Computed values

[DFT-r2SCAN] PbGe4 (R3m): density of states within about 0.2 eV of the Fermi energy = 0.089 states/eV per atom
[DFT-r2SCAN] CuAu-type NiPt: formation energy per atom = -0.1 eV per atom; vs expt.: Pt0.5Ni0.5 (alloy, Fm-3m): formation enthalpy = -9.264 kJ/mol (298 K, solid solution, from solid Pt and Ni)
[SCAN] V₂Pd (No. 129) (remark: doubtful: it includes the strain energy of another functional's geometry): formation energy per atom = -0.2 eV per atom
[DFT-HSE06] Ag2HgSiSe4 (I-42m), +4.5% shear strain between [110] and [001]: calculated lowest direct bandgap = 0.991 eV, strain energy per atom = 3.422 meV/atom, shearing stress (τ) = 0.928 GPa